Calculated properties

Task: estimate the r²SCAN+rVV10 result for the band of the symmetric Si-C stretch of CH3 bonded to Si (one mode per cell) at the reacting site after the step O-H* + SiMe3(NMe2) → O-SiMe3* + HNMe2 on OH/H-terminated GaAs(110) (one OH on each surface Ga, one H on each surface As) (1.4 nm² cell) (remark: the product may have lower forms).
Answer: harmonic normal-mode frequency 628 cm⁻¹ and harmonic wavenumber with deuterium substituted for hydrogen 547 cm⁻¹

Q: What does PBEsol ΔSCF on r²SCAN+rVV10 geometries give for an N atom (bonded to 2 C and Hf) of intact adsorbed Hf(NMe2)4 on clean β-Ga2O3(010) surface (coverage 0.73 per nm²) (remark: not checked against measurements; the surface is metastable, as it has a lower form; partly dissociated, with a bond stretched by over 18%; a bond of the surface opens)?
A: The N 1s binding energy minus that of N bonded to 2 C and one Hf in Hf(NMe2)4 gas is 0.67 eV.

Q: What does r²SCAN give for one impact of a neutral 75 eV Ar atom on clean (0001)-oriented ruthenium surface (incident along the normal, aimed at a point 0.1 Å from the middle of the widest gap between the top atoms, on a line that passes 1.46 Å from Ru at the top and 1.58 Å from Ru at the top, slab at 0 K, at the moment of the greatest force on the projectile) (remark: not checked against measurements; one trajectory, not a mean)?
A: The PE vs. resting slab + distant projectile is 44.99 eV.

Task: estimate the HSE result for an iron–boron defect pair (Fe_Ga–B_Ga) in GaN (charge +1, spin 3, about C1 symmetry, nucleus: Fe with 4 N at 1.94 to 2.06 Å, part of the defect and with the most spin) (remark: transition-metal guests' couplings missed their lab check; a state with opposed spins is lower; not HSE06's ground state; the orbital term is left out, and may be large).
Answer: isotropic ⁵⁷Fe hyperfine coupling constant A_iso -12.8 MHz and ⁵⁷Fe dipolar hyperfine parameter A_dip (A∥ = A_iso + 2A_dip) -0.15 MHz

Q: What does LAK on r²SCAN geometries give for an O atom (bonded to 3 In and 1 Zn; 3.05 Å from the defect) at an O vacancy with one H 2.7 Å away (charge -1; as H on metal; the missing O was bonded to 3 In; the metals nearest to the vacant site are Ga at 1.6 Å, In at 2.1 Å, In at 2.1 Å, In at 2.2 Å and In at 3.9 Å) in amorphous In-Ga-Zn oxide (In:Ga:Zn = 10:1:1) (remark: such values missed their lab check; a learned potential made the glass; it may ionize in a larger cell; metals trap two of the electrons, and in HSE06 such forms are almost never as stable as charge +1)?
A: The ¹⁷O quadrupolar coupling constant C_Q is 2.05 MHz.

Q: What does r²SCAN give for brittle cleavage parallel to the (001) crystallographic plane of AuCu (P4/mmm) (L10 structure, cut between atomic planes 1.79 Å apart, with Cu outermost on one side and Au on the other)?
A: The number of broken bonds per unit area is 49.4 per nm² and the longitudinal modulus along the plane normal is 162 GPa.

Q: What does rev-vdW-DF2 give for an ordered monolayer of the phosphonic acid C6H7O3P (R-PO(OH)2 → RPO3H* + ½ H2, R = phenyl) on bare NiAl(110) surface (3.46 molecules per nm², 2 per cell) (remark: this kind of calculation missed its lab check)?
A: The d_SAM (top uncoated-surface atom to top adsorbate atom, excl. H) is 6.7 Å.

Q: What does LAK on r²SCAN geometries give for 4H-SiC (P63mc) with Te on 1.56% of the C sites (7.6×10²⁰ cm⁻³) (periodic array of neutral dopants, site beside 4 Si (hexagonal), at the undoped r2SCAN lattice, site symmetry m, no spin-orbit coupling) (remark: not checked against measurements; another form is close in energy, and other methods may prefer it; the valence band edge is ill-defined)?
A: The calculated ε̄ − E_V of the second-lowest in-gap impurity band is 2.20 eV, the calculated bottom of the second impurity band from the bottom of the gap, referenced to the valence band maximum is 1.88 eV, the calculated E_top(second-lowest impurity band, in gap) − E_VBM is 2.34 eV, the fraction of states filled in the second-lowest impurity band in the band gap is 100 %, the on-site Te contribution to the second-lowest impurity band in the forbidden gap is 6 % and the Te-neighbor weight of the next-to-lowest impurity band in the gap is 24 %.

Q: What does HSE give for vanadium (V, which isn't a vacancy) on Zn's site in MgZn3Se4 (P-43m) (an ordered alloy) (remark: this method missed its lab check)?
A: The maximum stable charge state, q_max is 1 e and the lowest stable charge state q is 0.00 e.

Q: What does r²SCAN give for an O atom (bonded to 3 In and 1 Zn; 2.99 Å from the defect) at an O vacancy holding one H (charge +1; as H on metal; the missing O was bonded to 4 In; nearest metals In at 2.0 Å, In at 2.4 Å, In at 2.5 Å, In at 2.7 Å and Zn at 3.1 Å) in amorphous In-Zn oxide (In:Zn = 5:1) (remark: such values missed their lab check; a learned potential made the glass)?
A: The ¹⁷O quadrupolar coupling constant C_Q is 2.03 MHz and the EFG asymmetry parameter η is 0.83.

Q: What does harmonic transition-state theory on r²SCAN+rVV10//rev-vdW-DF2 give for the reaction MoOF4* → MoOF3* + F* on Mo(110) precovered with 10.7 Si per nm² (1.12 nm² cell) (remark: the same calculation in rev-vdW-DF2 missed its lab check on clean surfaces' barriers; may be too fast, as any rise to the separated fragments isn't counted)?
A: The lg(k_fwd/s⁻¹) at 200 °C is 10.3, the lg(k_fwd/s⁻¹) at 300 °C is 10.6, the lg(k_fwd/s⁻¹) at 400 °C is 10.8 and the log10 of the reaction probability per incident gas molecule at 300 °C is 0.0.

Task: estimate the r²SCAN+rVV10 result for the band of the C-H stretch of CH bonded to three Si (one mode per cell) at the reacting site before the step Cl* + H* → HCl(g) (at neighbouring atoms of two dimers in one row (Si-Cl and C-H)) on (2×1)-reconstructed Si(001) with all other surface sites left bare (2.4 nm² cell).
Answer: harmonic normal-mode frequency 3001 cm⁻¹, Morse-corrected vibrational frequency 2867 cm⁻¹ and harmonic wavenumber with deuterium substituted for hydrogen 2202 cm⁻¹

Q: What does r²SCAN+rVV10 give for the etch step (*GeH)(*Si)2Si(OH) + H2O(g) → (*GeH)(*Si)Si(OH)2 + *SiH (H2O breaking the Si-Si back bond) on Si0.5Ge0.5(100)-(2×1), with one H on each dimer atom (at the Si that starts bonded to O at 1.66, Si at 2.35, Si at 2.36 and Ge at 2.47 Å, whose 2.36 Å bond breaks, 1.22 nm² cell) (remark: its k-points omit Γ, so the gap may be too wide; one random arrangement of the alloy)?
A: The highest occupied level of the slab relative to the vacuum level before reaction is -4.98 eV and the energy of the lowest unoccupied state of the initial slab, referenced to vacuum is -3.36 eV.

Q: What does DD-PBE0 on HSE06 geometries give for an yttrium–yttrium defect pair (Y_La–Y_La) in hexagonal La2O3 (charge +1, spin 1/2, about Cs symmetry, nucleus: Y with 7 O at 2.22 to 2.89 Å, part of the defect, 2.56 Å from the atom with the most spin, mean of 2 alike) (remark: the isotropic part lacks core polarization)?
A: The isotropic hyperfine constant a of yttrium-89 is 9.07 MHz and the A_dip(⁸⁹Y) (A∥ = A_iso + 2A_dip) is 0.34 MHz.

Task: estimate the r²SCAN result for interstitial N paired with interstitial O in AlRu (Pm-3m) (CsCl type structure, 108-site supercell, 3.02 Å apart, sharing no host neighbours, N beside 2 Al and 4 Ru, O beside 2 Al and 2 Ru).
Answer: relaxation volume difference ΔΩ_rel (pair minus sum of isolated defects) 0.4 Å^3, largest shift in position of any host atom 0.34 Å, partial charge on nitrogen from Bader analysis -1.69 e, shortest N-Al interatomic distance 1.83 Å, partial charge on oxygen from Bader analysis -1.42 e and shortest O-Al interatomic distance 1.82 Å

Task: estimate the HSE06 on r²SCAN+rVV10 geometries result for polar o-ZrO2 with 6.25% of the cations replaced by Ga and 1.56% of the O sites left vacant as compensation ((001) film at 0% biaxial strain, one quasi-random Zr30Ga2O63 cell, lowest unconstrained path found for polarization reversal in 32 formula units) (remark: not checked against measurements).
Answer: polarisation switching barrier 19.6 meV per formula unit

Q: What does r²SCAN+rVV10 give for the band of the torsion of OH bonded to Si (one mode per cell) at the reacting site after the step O-SiMe3* + ZrCl4 → O-ZrCl3* + SiMe3Cl (earlier: SiMe3(NMe2) binds at O-H and loses NMe2 as HNMe2) on hydroxylated (101) face of α-cristobalite SiO2 with 4.9 OH nm⁻² present as single silanols (1.6 nm² cell) (remark: such values missed their lab check in r2SCAN+rVV10; the product may have lower forms)?
A: The harmonic normal-mode frequency is 510 cm⁻¹ and the harmonic wavenumber with deuterium substituted for hydrogen is 361 cm⁻¹.

Task: estimate the r²SCAN result for orthorhombic MgZnO2 (Pmc2₁) doped with H at 1.56% of the O sites, i.e. 6.6×10²⁰ H per cm³ (ordered alloy, periodic array of neutral dopants, site beside 2 Mg and 2 Zn, at the undoped r2SCAN lattice, a competing form, moved to the site beside 2 Mg and 2 Zn, site symmetry m) (remark: not checked against measurements).
Answer: energy relative to the preferred form with site symmetry m 0.06 eV, mean nearest-neighbour distance of hydrogen 2.077 Å, shortest H nearest-neighbor distance 1.872 Å, maximum H–ligand bond length 2.147 Å and displacement of the H atom from its ideal lattice site 0.13 Å

Task: estimate the HSE06 ΔSCF on r²SCAN geometries result for a sulfur–carbon defect pair (S_Ge–C_Ge) in Ge (at the measured lattice, charge 0, atom: Ge with 1 C at 1.94 Å and 3 Ge at 2.46 to 2.51 Å, 1.9 Å from the defect) (remark: such values missed their lab check; one k-point can split like atoms by about 0.3 eV).
Answer: Ge 2p core-level binding energy shift from the defect-free crystal 0.00 eV

Q: What does ωB97M-V/SMD//B3LYP-D4 give for the aqueous cleavage of the Si-O bond of SiF3-OSO2OH (a cluster model of SiO2 in sulfuric acid) by HF with H3O⁺ (3 further explicit waters, etchant at 1 mol/L, its parts already together, associative path) (remark: this method missed its lab check)?
A: The relative Gibbs energy of the intermediate adduct (25 °C, separated reactants taken as zero) is -36.2 kJ mol⁻¹.

Q: What does HISS give for an O vacancy in the near-interface region of amorphous Al2O3 on a single WSe2 layer (4.8 Å into the amorphous Al2O3 from interface 1, at a site bonded to 3 Al, Fermi level at the VBM of monolayer WSe2, against O2 molecules) (remark: one site in one model; not checked against measurements)?
A: The ΔH_f (q = +1) is 6.40 eV and the ΔH_f (q = 0) is 7.06 eV.

Task: estimate the HSE06 ΔSCF result for an O atom (bonded to 3 Al at 1.75 to 1.84 Å; 1.7 Å from the defect's centre; 2.2 Å into the amorphous Al2O3 from the interface) at an O vacancy (charge +2; 1.7 Å into the amorphous Al2O3 from the interface) in a stack of Al2O3/cation-terminated In0.5Ga0.5As(001) (remark: atoms' shifts narrowly missed their lab check; one small model of the interface; the alloy is an ordered stand-in).
Answer: O 1s binding energy shift relative to the average inside the defect-free amorphous Al2O3 1.51 eV

Task: estimate the HISS result for an O vacancy with added F near the interface of SiO2 on the polar faces of GaN (1.4 Å into the amorphous SiO2 from interface 2, the N face, (000-1), of GaN against SiO2) (remark: one site in one model; not checked against measurements).
Answer: binding energy of F relative to a free F atom (positive if bound), charge state +1 before and after binding 6.55 eV and binding energy of F relative to a free F atom (positive if bound), charge state 0 before and after binding 3.78 eV

Q: What does HISS give for interstitial hydrogen near the interface between Si3N4 and Si(111) (5.8 Å into the Si from interface 1, bonded to 2 Si at charge +1, bonded to 1 Si at charge -1) (remark: one site in one model; a metastable level in HSE06; the same calculation in HSE06 missed its lab check)?
A: The defect level (+1/0) above E_V of silicon is 1.15 eV and the defect level (0/-1) above E_V of silicon is 1.10 eV.